Calculations on tetragonal VGe2 in No. 139 with PET-OMAD-S (machine-learned potential) yield an elastic Debye temperature of 491.0 K.

Calculations on orthorhombic Rh5Ni in No. 65 with DFT (PBEsol) yield an elastic Debye temperature of 489.2 K.